Calculations on Al substituting for Ge (site 1 of 7) in PbGe7 (P3m1) (1 in 28) with r2SCAN yield a D(E) averaged from about 0.4 eV below to about 0.4 eV above E_F of 0.089 states/eV per atom.